Calculated properties

crystal	symmetry	method	elastic stiffness coefficient c44 [GPa]	Poisson's ratio νH in the Hill approximation
MgPb3Sn2Se6	P3m1	PET-OMat-S (machine-learned potential)	35.68	0.293